{"formula": "AsSe2", "sg": "C2", "xc": "HSE", "calculated energy band gap [eV]": 1.81}
{"formula": "film of orthorhombic LaInO3(001) on orthorhombic SrN6(011)", "xc": "r²SCAN+rVV10", "separation work [J m⁻²]": 1.19, "minimum distance across the interface d_min [Å]": 2.40, "interface dipole barrier [eV]": -0.543}
{"formula": "P-1 HfZrO4(001) [baddeleyite (001)] on Pbca HfO2(001), fit 3", "xc": "r²SCAN+rVV10", "separation work [J m⁻²]": 3.58, "minimum distance across the interface d_min [Å]": 2.08, "interface dipole barrier [eV]": -0.598}
{"formula": "film of monoclinic NbAs2(001) on hexagonal ZnO(10-10)", "xc": "r²SCAN+rVV10", "minimum distance across the interface d_min [Å]": 2.04, "interface dipole barrier [eV]": -0.484}
{"formula": "SnSe(100) (Pnma) on top of cubic GaAs(110), fit 3", "xc": "r²SCAN+rVV10 with HSE06 band edges", "valence-band offset (SnSe minus GaAs) [eV]": 0.352, "conduction-band offset (SnSe minus GaAs) [eV]": 0.0286}
{"formula": "film of rhombohedral Cs2O(0001) on cubic InP(111)B", "xc": "r²SCAN+rVV10", "separation work [J m⁻²]": 1.01, "minimum distance across the interface d_min [Å]": 2.02, "interface dipole barrier [eV]": -2.95}
{"formula": "film of cubic MgAl2O4(111) on tetragonal SnO2(101), fit 2", "xc": "r²SCAN+rVV10", "separation work [J m⁻²]": 1.88, "minimum distance across the interface d_min [Å]": 1.77, "interface dipole barrier [eV]": -2.08}
{"formula": "Fm-3m TaC(100) on F-43m InAs(100)", "xc": "r²SCAN+rVV10 with HSE06 band edges", "remark": "this method failed a lab check: a barrier's change between two metals on one substrate", "n-type Schottky barrier [eV]": -0.483, "p-type Schottky barrier [eV]": 0.774}
{"formula": "SrSnO3–Sr0.5Ca0.5Zr0.5Hf0.5O3 heterointerface on SrSn0.75Ti0.25O3(001)", "xc": "a dielectric-dependent hybrid + SOC", "remark": "this method failed a lab check: barrier for electrons", "conduction-band offset (Sr0.5Ca0.5Zr0.5Hf0.5O3 minus SrSnO3) [eV]": 1.97}
{"formula": "Heusler Cu2HfAl", "case": "(110) surface", "xc": "r²SCAN", "work function φ [eV]": 4.51}
{"formula": "film of tetragonal YSi2(103) on rhombohedral Bi(0001), fit 2", "xc": "r²SCAN+rVV10", "separation work [J m⁻²]": 0.578, "minimum distance across the interface d_min [Å]": 2.73, "contact potential [eV]": 0.164}
{"formula": "film of monoclinic CuAl(11-2) on hexagonal PtSn(10-11)", "xc": "r²SCAN+rVV10", "separation work [J m⁻²]": 3.07, "minimum distance across the interface d_min [Å]": 2.37, "contact potential [eV]": -0.440}
{"formula": "monoclinic Te2O5(001) on top of trigonal CaMg2Sb2(0001)", "xc": "r²SCAN+rVV10 with HSE06 band edges", "valence-band offset (Te2O5 minus CaMg2Sb2) [eV]": -3.26, "conduction-band offset (Te2O5 minus CaMg2Sb2) [eV]": -1.10}
{"formula": "film of trigonal Sb2Te(0001) on antiperovskite Sr3BiN(100), fit 2", "xc": "r²SCAN+rVV10", "remark": "this method failed a lab check: work of separation", "separation work [J m⁻²]": 0.868}
{"formula": "P-4m2 Ga2AsP(100) [zincblende (110)] on Pmc21 InGaN2(100) [wurtzite (11-20)]", "xc": "r²SCAN+rVV10", "separation work [J m⁻²]": 1.27, "minimum distance across the interface d_min [Å]": 1.78, "interface dipole barrier [eV]": 0.638}
{"formula": "R-3m NaLuS2(10-14) on Fd-3m Ge(100)", "xc": "r²SCAN+rVV10", "minimum distance across the interface d_min [Å]": 2.45, "interface dipole barrier [eV]": -1.44}
{"formula": "α-BiTaO4(010) on top of monoclinic HfZrO4(10-2) [ferroelectric hafnia (210)]", "xc": "r²SCAN+rVV10 with HSE06 band edges", "valence-band offset (BiTaO4 minus HfZrO4) [eV]": 0.386, "conduction-band offset (BiTaO4 minus HfZrO4) [eV]": -1.12}
{"formula": "Zn0.4375Cd0.1875Mg0.375Se0.5625Te0.4375–Zn0.0625Cd0.5625Mg0.375Se heterointerface on Zn0.0625Cd0.5625Mg0.375Se(001)", "xc": "HSE06 + SOC", "conduction-band offset (Zn0.0625Cd0.5625Mg0.375Se minus Zn0.4375Cd0.1875Mg0.375Se0.5625Te0.4375) [eV]": -0.457, "valence-band offset (Zn0.4375Cd0.1875Mg0.375Se0.5625Te0.4375 minus Zn0.0625Cd0.5625Mg0.375Se) [eV]": 0.529, "calculated band gap of Zn0.4375Cd0.1875Mg0.375Se0.5625Te0.4375 [eV]": 2.06, "calculated band gap of Zn0.0625Cd0.5625Mg0.375Se [eV]": 2.13}
{"formula": "film of cubic CaTe(100) on cubic Ge(100)", "xc": "r²SCAN+rVV10", "separation work [J m⁻²]": 0.682, "minimum distance across the interface d_min [Å]": 2.85, "interface dipole barrier [eV]": -1.08}
{"formula": "film of fcc Ag(100) on cubic SnTe(100), fit 3", "xc": "r²SCAN+rVV10", "remark": "this method failed a lab check: work of separation", "separation work [J m⁻²]": 1.08}
{"formula": "Sc2TeO6", "sg": "P321", "xc": "r²SCAN", "bulk modulus B0 [GPa]": 168}
{"formula": "cubic Lu2Ti2O7(100) on top of cubic In2O3(100)", "xc": "r²SCAN+rVV10 with HSE06 band edges", "valence-band offset (Lu2Ti2O7 minus In2O3) [eV]": 0.867, "conduction-band offset (Lu2Ti2O7 minus In2O3) [eV]": 2.54}
{"formula": "V(110) on HfO2(210) (polar orthorhombic hafnia structure)", "xc": "r²SCAN+rVV10", "interface spacing [Å]": 1.38}
{"formula": "I4/mcm Ta2Si(101) on I4/mmm La2BiO2(103)", "xc": "r²SCAN+rVV10", "separation work [J m⁻²]": 1.89, "minimum distance across the interface d_min [Å]": 1.98, "contact potential [eV]": 0.630}